First-principles data

ordered Cd0.25Hg0.25Zn0.5S [Cm] by r²SCAN => computed band gap 1.19 eV
In (indium) [I4/mmm], Nb_In defect, 1 in 32 by GGA-PBEsol => DOS within ~0.4 eV of EF 0.467 states/eV per atom